r2SCAN on r2SCAN+rVV10 geometries gives an Al atom (in C2H6Al; bonded to 2 C, and to 2 O of the surface) of reacted AlMe3 (split into C2H6Al (on Al and O) and CH3 (on Al)) on bare amorphous Al2O3 (coverage 0.90 per nm²) (remark: one small patch, and a learned potential made the glass; other products may be lower) a Bader charge of Al (ground state) of 2.37 e, a Bader charge of Al (with the core hole, counting its charge) of 2.56 e and an adsorbate's gain of Bader electrons with the core hole (which overstates the charge transfer) of 0.28.

r2SCAN+rVV10 predicts that a surface Mo atom (bonded to 10 Mo, and to 2 C and N of the adsorbate; level with the adsorbate-free surface's top heavy atom) beside the adsorbed product of the step aniline → NHPh* + H* (aniline dissociates at a bond to H) on pristine molybdenum (110) substrate (coverage 0.89 per nm²) (remark: the product may have lower forms) has a shortest bond length Mo-Mo of 2.66 Å, a longest bond length Mo-Mo of 3.22 Å, a shortest bond length Mo-C (to the adsorbate) of 2.18 Å, a longest bond length Mo-C (to the adsorbate) of 2.53 Å and a bond length Mo-N (to the adsorbate) of 2.23 Å.

r2SCAN+rVV10 gives a 6-layer stack of MoS2 in AbA BcB CaC AbA BcB CaC stacking (sites lettered from the bottom, anions in capitals) (remark: not checked against measurements) a calculated band gap of 0.9 eV.

hybrid DFT (HSE06) gives a Ga dangling bond (backed by three N) with added Cl near the interface of Al2O3 on Al0.25Ga0.75N(0001) (0.8 Å into the Al0.25Ga0.75N from interface 1, the Ga face, (0001), of Al0.25Ga0.75N against Al2O3) (remark: one site in one model; a metastable level; a lower structure may be missing; this method missed its lab check) a transition level above valence band of Al0.25Ga0.75N (+1/0) of 0.13 eV.

scalar-relativistic r2SCAN predicts that a neutral Mg atom interacting with a neutral Cs atom in vacuum (lowest electronic state found, spin-unrestricted) has an expectation value of S² (0.2 Å apart) of 0.75, an expectation value of S² (0.25 Å apart) of 0.75, an expectation value of S² (0.3 Å apart) of 0.75, an expectation value of S² (0.35 Å apart) of 0.75, an expectation value of S² (0.4 Å apart) of 0.76 and an expectation value of S² (0.45 Å apart) of 3.76.

harmonic transition-state theory on rev-vdW-DF2 gives the reaction Al(CH3CH(CH2)CH3)3* → Al(CH3CH(CH2)CH3)2* + CH3CH(CH2)CH3* on Al-terminated θ-CuAl2(001) precovered with 2.7 CH3CH(CH2)CH3 per nm² (1.83 nm² cell) (remark: this method missed its lab check on clean surfaces' barriers; the layer rearranges into a higher form than its reference, and a lower one may exist; it may split as it lands; the search may have missed a lower arrangement of the layer; no saddle, as the path falls straight to the products; may be too fast, as any rise to the separated fragments isn't counted) a log10 of the forward rate constant in s⁻¹ (200 °C) of 10.4, a log10 of the forward rate constant in s⁻¹ (300 °C) of 10.8 and a log10 of the forward rate constant in s⁻¹ (400 °C) of 11.1.

ωB97X-D3(BJ) predicts that gaseous CFBr3⁻ (doublet, anion of: tribromofluoromethane) has a C-F distance of 1.340 Å, a shortest C-Br distance (center to ligand) of 1.960 Å, a longest C-Br distance (center to ligand) of 2.574 Å, a smallest Br-C-Br angle of 110 degrees, a largest Br-C-Br angle of 114 degrees and a smallest Br-C-F angle of 104 degrees.

RPBE-D3//r2SCAN+rVV10 predicts that GaEt3 adsorbed on fluorinated wurtzite ZnO(10-10), with 11.9 F per nm² (coverage 0.75 per nm², intact) (remark: not checked against measurements; partly dissociated, with a bond stretched by over 18%; the surface is metastable, as it has a lower form; at best metastable, as a reacted form is lower in r2SCAN+rVV10; a bond of the surface opens) has an adsorption energy (negative if bound) of -1.08 eV.

hybrid DFT (HSE06) predicts that interstitial Mo in zinc-blende AlP [F-43m] (remark: a lower state may be missing; this method missed its lab check on levels) has a zero phonon line (hole capture at charge 0) of 1.23 eV, a relaxation energy (hole capture at charge 0) of 0.19 eV, a mean phonon energy (hole capture at charge 0) of 46 meV, a lower bound on the Huang Rhys factor (hole capture at charge 0) of 4.2, a classical barrier to nonradiative capture (hole capture at charge 0) of 1.39 eV and an emission peak if radiative (hole capture at charge 0) of 1.04 eV.

DFT (r2SCAN) gives TaN [P-6m2] (WC-type structure, in shear on (10-10) along [-12-10], other stresses relaxed) (remark: not checked against measurements) an engineering shear strain at the peak stress of 28 %.

r2SCAN-D4//PBE0-D3(BJ) gives the gas-phase reaction GaCpMe2 → GaCpMe + Me (remark: not checked against measurements) a bond dissociation enthalpy at 298 K of 285.5 kJ/mol.

rev-vdW-DF2 predicts that the CH3NH* fragmentation step giving CH3* + NH* on a TiN(100) slab with an N/Ti mixed termination (remark: this method missed its lab check) has an activation barrier from the adsorbed reactant of 2.46 eV.

PBEsol on HSE06 geometries predicts that a Si dangling bond (backed by three O) (charge +1; 4.0 Å into the amorphous SiO2 from the interface; nearest its centre are Si at 0.0 Å, O at 1.6 Å and O at 1.6 Å) in a stack of SiO2/Si(110) interface (remark: atoms' shifts narrowly missed their lab check; one small model of the interface; atoms move off their sites) has an initial-state O 1s binding-energy shift caused by the defect (one atom 3.3 Å from the defect's centre, the lower in value of 2 sorts there) of 0.69 eV, an initial-state O 1s binding-energy shift caused by the defect (one atom 3.3 Å from the defect's centre, the higher in value of 2 sorts there) of 0.99 eV, an initial-state O 1s binding-energy shift caused by the defect (one atom 3.5 Å from the defect's centre) of 0.79 eV, an initial-state O 1s binding-energy shift caused by the defect (one atom 3.7 Å from the defect's centre) of 0.33 eV and an initial-state O 1s binding-energy shift caused by the defect (one atom 3.8 Å from the defect's centre) of 0.54 eV.

HSE06-D3(BJ)//r2SCAN+rVV10 predicts that the reaction N-H* + Ti(NMe2)4 → N-Ti(NMe2)3* + HNMe2 (Ti(NMe2)4 = tetrakis(dimethylamido)titanium) at a full inhibitor layer of acetic acid (bound by AcOH + NH2* → C2H3O2* + NH3; 4.3 per nm²), less one molecule per cell, on amorphous Si3N4, surface groups: 4.3 NH2/nm² + 4.3 NH/nm² (1.16 nm² cell) (remark: not checked against measurements; its edge-sharing tetrahedra may be unusually reactive; one patch of a glass that a learned potential made; the slab has a lower form) has a reaction energy (from the separated reactants to the adsorbed products) of -0.21 eV and a reaction energy (from the separated reactants to the separated products) of -0.78 eV.

hybrid DFT (HSE06) predicts that an O vacancy holding one H (charge 0; as H on metal; the missing O was bonded to 2 In and 2 Ga; nearest metals Ga at 1.9 Å, Ga at 2.1 Å, In at 2.2 Å, In at 2.6 Å and Ga at 3.4 Å) in amorphous indium gallium oxide with an atomic In:Ga ratio of 2:1 (remark: not checked against measurements; a learned potential made the glass; it may ionize in a larger cell) has an energy relative to the mean of the two neighbouring charge states (positive if this form is never stable) of 0.86 eV.

vdW-DF2 predicts that GeH4 adsorbed on Ir(111), with a quarter layer of O in fcc hollows (2×2) (coverage 0.98 per nm², reacted: split into GeH2 (on Ir) and 2 × H (on Ir), 2 Ge-H bonds opened) (remark: not checked against measurements; other products may be lower) has a reactive adsorption energy from the gas (negative if exothermic) of -1.39 eV.

HSE06 on r2SCAN geometries gives an In atom (bonded to 5 O; to 6 O without the defect; 2.72 Å from the defect) at interstitial H (charge -1; as a hydroxyl; nearest metals Zn at 2.4 Å, In at 2.6 Å, In at 2.7 Å, In at 2.7 Å and In at 2.8 Å) in a-InGaZnO (In:Ga:Zn = 5:1:3) (remark: such values missed their lab check, which had only other elements; a learned potential made the glass; it may ionize in a larger cell; metals trap two of the electrons, and in HSE06 such forms are almost never as stable as charge +1) a quadrupole coupling C_Q of ¹¹⁵In of -180 MHz.

PBEsol ΔSCF on r2SCAN+rVV10 geometries gives an O atom (in OH; bonded to H, and to Si and Co of the surface) of reacted CF3COOH (split into OH (on Co and Si) and C2F3O (on Co and Si)) on uncovered (111) face of CoSi2 with a terminal silicon–cobalt–silicon trilayer (coverage 0.91 per nm²) (remark: its lab check passed, but had no case like this; other products may be lower) a core-level O 1s binding energy (from the Fermi level, calibrated to one measured line) of 532.05 eV.

ωB97M-V//r2SCAN+rVV10 predicts that HfCl4 adsorbed on dried amorphous SiO2, with strained, exposed Si and 1.4 free OH per nm² (coverage 0.69 per nm², intact) (remark: the same calculation in r2SCAN+rVV10 missed its lab check; one small patch, and a learned potential made the glass; the surface is metastable, as it has a lower form; at best metastable, as a reacted form is lower in r2SCAN+rVV10) has an adsorption energy (negative if bound) of -1.31 eV.

DFT (r2SCAN) gives an In atom (with a share of the trapped electrons; neighbours O at 2.11, 2.13 and 2.17 Å; nearest metal In at 2.80 Å; 3.19 Å from the defect) at an O vacancy holding one H (charge -1; as H on metal; the missing O was bonded to 1 In, 1 Ga and 2 Zn; nearest metals Zn at 1.9 Å, Ga at 1.9 Å, Zn at 2.4 Å, In at 3.2 Å and Ga at 3.4 Å) in a-InGaZnO (In:Ga:Zn = 3:1:2) (remark: a learned potential made the glass; it may ionize in a larger cell; metals trap two of the electrons, and in HSE06 such forms are almost never as stable as charge +1) a gain of s electrons in the atom's sphere (relative to the same atom without the defect) of 0.24.

r2SCAN-D4/SMD//B3LYP-D4 with 12 explicit outer waters predicts that the aqueous equilibrium [Zn(C4H5O6)(H2O)4]⁺ + H2O ⇌ [Zn(C4H4O6)(H2O)5] + H⁺ (ligand, in any protonation state: L-tartrate) (remark: the same calculation in ωB97M-V/SMD missed its lab check; the method's mean absolute error on like measurements is 2.6 log units) has a pKa at 25 °C of 1.1.

HSE06 on r2SCAN geometries gives Sc substituting for Al at the I1 intrinsic stacking fault on (0001) in aluminium nitride [P6_3mc] (charge 0) (remark: not checked against measurements) a segregation energy (on the site nearest the fault plane, negative if bound) of -0.036 eV.

r2SCAN-D4//ωB97X-D3(BJ) gives the gas-phase protolysis MoO2Br2 + CH3CH(CH3)OH → MoO2(CH3CH(CH3)O)Br + HBr (remark: the same calculation in ωB97M-V missed its lab check on activation energies) an activation enthalpy at 298 K (from separated reactants, singlet path) of 11.1 kJ/mol.

DFT (r2SCAN) predicts that a Zn atom (bonded to 4 O and 1 H; to 4 O without the defect; 2.01 Å from the defect) at interstitial H (charge -1; as H on metal; nearest metals In at 1.8 Å, Zn at 2.0 Å, Zn at 2.4 Å, Zn at 2.5 Å and In at 3.2 Å) in low-density a-InGaZnO4 model with ρ = 5.24 g·cm⁻³ (remark: such values missed their lab check; a learned potential made the glass; usually not the lowest form at this charge) has a quadrupole coupling C_Q of ⁶⁷Zn of -27.6 MHz and a field-gradient asymmetry η of 0.11.

r2SCAN + harmonic transition-state theory predicts that a near-interface V_O at the 4H-SiC(11-20)/SiO2 interface (0.0 Å into the amorphous SiO2 from interface 1, total charge 0, reaction: Si-Si + H2 → Si-H + H-Si) (remark: one path at one site in one model; may include a change elsewhere in the stack; the reactants have a lower arrangement; only H's modes are counted; no tunnelling; not checked against measurements) has a kinetic isotope effect on the forward rate, hydrogen over deuterium (at 125 °C) of 2.1 and a kinetic isotope effect on the forward rate, hydrogen over deuterium (at 400 °C) of 2.1.

PBEsol + harmonic transition-state theory on rescaled r2SCAN geometries and vibrations gives interstitial O (O_i) diffusion in titanium [P6_3/mmc] (in the fastest direction, nearly isotropic, under 1 bar each of H2O and H2, as if the solution stayed dilute and no compound formed) (remark: the same calculation in r2SCAN missed its lab check on diffusivities; beyond the dilute limit, so only a formal value) a log10 of the permeability in atoms/(m s) (100 °C) of 36.5, a log10 of the permeability in atoms/(m s) (400 °C) of 29.4 and a log10 of the permeability in atoms/(m s) (800 °C) of 26.2.

rev-vdW-DF2 on r2SCAN+rVV10 geometries gives a single sulfur atom on a perfect, unsupported hexagonal SiO2 double layer (at the transition state for passing through) a net spin moment of 2 μB.

DFT-LDA gives a perovskite CaTiO3 supercell of 8 formula units with 2 Ti replaced by Ga and 1 O removed (lowest arrangement found, stress-free, space group Pm, pseudocubic axes a ≤ b ≤ c, single domain at 0 K and fixed strain) (remark: the same calculation in r2SCAN+rVV10 missed its lab check; functionals disagree over twofold along one direction; the cell is polar, so this may be a frozen ferroelectric's response; r2SCAN+rVV10 overestimates undoped CaTiO3's permittivity) a mean static permittivity of 80.5, a static permittivity along a of 61.5, a static permittivity along b of 62.0 and a static permittivity along c of 118.

r2SCAN on r2SCAN+rVV10 geometries gives a free-standing (101) film of 6 cation layers cut from tetragonal (P42/nmc) ZrO2 (indexed on a 3.6 × 3.6 × 5.2 Å cell, bare, doped with 2 Gd for Zr and 1 O vacancy per 45 Å² cell, dopants in the second cation layer) (remark: not checked against measurements) a solution energy (taking up bixbyite Gd2O3 and giving off monoclinic ZrO2) of -0.604 eV per Gd and a change on doping in the vacuum-level step (face near the dopants minus far face) of -1.07 eV.

RPBE//rev-vdW-DF2 gives *MoCl4 → *MoCl3 + *Cl on t-MoSi2(112) (tetragonal phase, Si-terminated) (remark: this method puts whole depositions too far uphill) a reaction energy (each species adsorbed separately) of -2.29 eV.

ωB97X-D3(BJ) predicts that gaseous Cp (name: cyclopentadienyl radical) has a least positive Hirshfeld charge on one CH group of -0.05 e, a most positive Hirshfeld charge on one CH group of 0.06 e, a lowest Hirshfeld spin population on one CH group of -0.01 and a highest Hirshfeld spin population on one CH group of 0.45.

PBEsol (partly with r2SCAN force constants) + T-matrix and Boltzmann transport gives B incorporated on the C sublattice in β-carborundum (charge -1, no free-carrier scattering, 1e20 defects/cm³) (remark: the same calculation in r2SCAN missed its lab check on dopants that give free carriers; the defect's scattering is probably a little low; the change in the bonds probably reaches beyond the atoms calculated) a mean phonon-defect scattering rate from the force-constant change alone (2 THz) of 0.018 ns⁻¹, a mean phonon-defect scattering rate from the force-constant change alone (3 THz) of 0.091 ns⁻¹, a mean phonon-defect scattering rate from the force-constant change alone (4 THz) of 0.32 ns⁻¹, a mean phonon-defect scattering rate from the force-constant change alone (6 THz) of 2.3 ns⁻¹, a mean phonon-defect scattering rate from the force-constant change alone (8 THz) of 15 ns⁻¹ and a mean phonon-defect scattering rate from the force-constant change alone (12 THz) of 18 ns⁻¹.